DFT results

Q: What does r²SCAN give for Pd3S8 [R-3] (remark: metallic, and in good metals electrons carry most of the heat)?
A: The electronic thermal conductivity by Wiedemann Franz at 300 K is 17 W/(m K), the bulk over shear modulus is 3.61, the longitudinal sound speed is 4.67 km/s, the transverse sound speed is 2.10 km/s, the mean sound speed is 2.37 km/s, the Debye temperature is 268 K and the minimum lattice thermal conductivity is 0.71 W/(m K).